Formula, Symmetry, Case, Method, Remark, Result
K2TaNbO6, Pm, "neutral O vacancy (site 5 of 5), 30-atom cell, from the pure elements", SevenNet-l3i5 (machine-learned potential), -, formation energy 5.18 eV
ScZr, P3m1, -, DFT-r2SCAN, -, unit cell dimension a 3.283 Å; c-axis lattice parameter 25.80 Å
zinc(II) sulfide (ZnS), -, "(10-10) slab, ~10 Å thick", DFT-PBEsol, -, valence band maximum below the vacuum level 5.96 eV
Ti3CrFe4S8, P-3m1, -, DFT (LDA), doubtful: it includes the strain energy of another functional's geometry, mixing energy relative to TiFeS2 and CrFeS2 in the P-3m1 structure 0.828 meV/atom